{"formula": "tetragonal GeIn4S3", "sg": "I4/mmm", "case": "neutral sulfur-site vacancy (V_S), S-rich chemical potentials", "xc": "r2SCAN meta-GGA", "formation enthalpy [eV]": 1.77}
{"formula": "Ca2GaTaO6", "sg": "P21/c", "case": "neutral O vacancy, O-rich", "xc": "r2SCAN meta-GGA", "formation enthalpy [eV]": 6.05}
{"formula": "monoclinic Si7C7H9", "sg": "Cm", "case": "neutral silicon-site vacancy (V_Si), Si-rich chemical potentials", "xc": "r2SCAN meta-GGA", "formation enthalpy [eV]": 0.22}
{"formula": "rhombohedral silver gallium tantalum oxide Ag4GaTa3O12", "sg": "R-3", "case": "neutral oxygen-site vacancy (V_O), O-rich chemical potentials", "xc": "r2SCAN meta-GGA", "formation enthalpy [eV]": 1.13}
{"formula": "orthorhombic GeO12Sn5", "sg": "Pmmm", "case": "neutral oxygen-site vacancy (V_O), O-rich chemical potentials", "xc": "r2SCAN+rVV10", "formation enthalpy [eV]": 3.16}
{"formula": "tetragonal sodium perruthenate (NaRuO4)", "sg": "I41/a", "case": "neutral oxygen-site vacancy (V_O), O-rich chemical potentials", "xc": "r2SCAN meta-GGA", "formation enthalpy [eV]": 0.91}
{"formula": "Mg2CoNiIr2", "sg": "Ama2", "case": "neutral Co vacancy, Co-rich", "xc": "r2SCAN meta-GGA", "formation enthalpy [eV]": 1.19}
{"formula": "cubic Ba-Ag-Bi compound Ba2AgBi", "sg": "Fm-3m", "case": "neutral silver-site vacancy (V_Ag), Ag-rich chemical potentials", "xc": "r2SCAN+rVV10", "formation enthalpy [eV]": 0.01}
{"formula": "wurtsalt N2ZnZr", "case": "neutral nitrogen-site vacancy (V_N), N-rich chemical potentials", "xc": "r2SCAN meta-GGA", "formation enthalpy [eV]": 3.27}
{"formula": "orthorhombic barium palladium hydride Ba2PdH4", "sg": "Pnma", "case": "neutral barium-site vacancy (V_Ba), Ba-rich chemical potentials", "xc": "r2SCAN+rVV10", "formation enthalpy [eV]": 3.16}
{"formula": "LaPt2Si2", "sg": "P4/nmm", "case": "neutral La vacancy, La-rich", "xc": "r2SCAN meta-GGA", "formation enthalpy [eV]": 4.77}
{"formula": "calcite-type aluminum orthoborate", "case": "neutral oxygen-site vacancy (V_O), O-rich chemical potentials", "xc": "HSE06 hybrid DFT", "formation enthalpy [eV]": 6.96}
{"formula": "rhombohedral Sb2Sr10Te7", "sg": "R-3m", "case": "neutral tellurium-site vacancy (V_Te), Te-rich chemical potentials", "xc": "r2SCAN+rVV10", "formation enthalpy [eV]": 4.35}
{"formula": "rhombohedral scandium hafnium nitride ScHfN2", "sg": "R-3m", "case": "neutral nitrogen-site vacancy (V_N), N-rich chemical potentials", "xc": "r2SCAN meta-GGA", "formation enthalpy [eV]": 4.43}
{"formula": "tetragonal Ga4In2N8SnZn", "sg": "P-4", "case": "neutral nitrogen-site vacancy (V_N), N-rich chemical potentials", "xc": "r2SCAN meta-GGA", "formation enthalpy [eV]": 1.08}
{"formula": "rhombohedral HgNa2Po2Sr2Te", "sg": "R-3m", "case": "neutral tellurium-site vacancy (V_Te), Te-rich chemical potentials", "xc": "r2SCAN+rVV10", "formation enthalpy [eV]": 4.67}
{"formula": "tetragonal strontium lead sulfide SrPbS2", "sg": "P4/mmm", "case": "neutral lead-site vacancy (V_Pb), Pb-rich chemical potentials", "xc": "r2SCAN+rVV10", "formation enthalpy [eV]": 2.40}
{"formula": "hexagonal La-Pd compound LaPd5", "sg": "P6/mmm", "case": "neutral palladium-site vacancy (V_Pd), Pd-rich chemical potentials", "xc": "DFT (PBEsol)", "formation enthalpy [eV]": 1.19}
{"formula": "hexagonal Sr-Pd compound SrPd5", "sg": "P6/mmm", "case": "neutral palladium-site vacancy (V_Pd), Pd-rich chemical potentials", "xc": "r2SCAN meta-GGA", "formation enthalpy [eV]": 0.88}
{"formula": "trigonal Ca7Mg2Sb2Te6", "sg": "P-3m1", "case": "neutral tellurium-site vacancy (V_Te), Te-rich chemical potentials", "xc": "r2SCAN+rVV10", "formation enthalpy [eV]": 4.64}
{"formula": "rhombohedral Ca3CdMgSb2Te2", "sg": "R3m", "case": "neutral tellurium-site vacancy (V_Te), Te-rich chemical potentials", "xc": "r2SCAN+rVV10", "formation enthalpy [eV]": 4.64}
{"formula": "cubic copper hafnium selenide Cu3HfSe4", "sg": "P-43m", "case": "neutral selenium-site vacancy (V_Se), Se-rich chemical potentials", "xc": "r2SCAN meta-GGA", "formation enthalpy [eV]": 2.07}
{"formula": "rhombohedral platinum indium phosphide Pt3In2P2", "sg": "R-3m", "case": "neutral indium-site vacancy (V_In), In-rich chemical potentials", "xc": "r2SCAN+rVV10", "formation enthalpy [eV]": 2.21}
{"formula": "cubic CuIn5S4Se4", "sg": "F-43m", "case": "neutral indium-site vacancy (V_In), In-rich chemical potentials", "xc": "r2SCAN+rVV10", "formation enthalpy [eV]": 2.95}